* ScMoN2 in R-3m: r²SCAN volume per atom 10.5 A^3/atom
* ZrTaN<sub>2</sub> in P4/mmm, no. 123: LDA volume per atom 10.9 A^3/atom